Calculated properties

compound & system & method & remark & e²Qq/h (⁵⁵Mn) [MHz] \\
\hline
α-GaN & defect pair of a Mn dopant on a Ga site and H in an interstitial position (Mn_Ga–Hᵢ), charge 0, spin 5/2, about C3v symmetry, nucleus: Mn with 1 H at 1.90 Å and 4 N at 2.00 to 2.46 Å, part of the defect and with the most spin & PBEsol on HSE06 geometries & not checked against measurements & 117 \\